Calculated properties

According to r2SCAN, the (100) surface of MnOF2 in P21/c (ending in half a plane of O over half a plane of O and F) has an outer atoms move out from slab middle (O) of 0.08 Å.